First-principles data

LaPtSb (F-43m) was studied in r2SCAN meta-GGA, where its net magnetic moment equals 0.00 μB/atom. Within r2SCAN meta-GGA, Na3TbTl4 (Im-3m) (remark: 4f moments left out) is found to have a net magnetic moment of 0.00 μB/atom. RbLuO2 (R-3m) was studied in r2SCAN+rVV10, where its net magnetic moment equals 0.00 μB/atom. LiCu3S8 (P-4) was studied in r2SCAN meta-GGA, where its net magnetic moment equals 0.00 μB/atom. Within r2SCAN meta-GGA, gamma-TiFeH2 (Cmmm) is found to have a net magnetic moment of 0.00 μB/atom. CaAlSiH (P4/nmm) was studied in r2SCAN meta-GGA, where its net magnetic moment equals 0.00 μB/atom. Within r2SCAN meta-GGA, CaCuH (R-3m) is found to have a net magnetic moment of 0.00 μB/atom. Within r2SCAN meta-GGA, delafossite YCuO2 (R-3m) is found to have a net magnetic moment of 0.00 μB/atom. Within r2SCAN meta-GGA, AgGeTaO5 (C2/c) is found to have a net magnetic moment of 0.00 μB/atom. Within r2SCAN+U, Li2GaVO4 (I-4m2) (remark: the magnetic order is undecided) is found to have a net magnetic moment of 0.00 μB/atom. Within HSE06+D3, Y2CH2 (P-3m1) is found to have a net magnetic moment of 0.00 μB/atom. nitratine (NaNO3) (R-3c) was studied in r2SCAN+rVV10, where its net magnetic moment equals 0.00 μB/atom.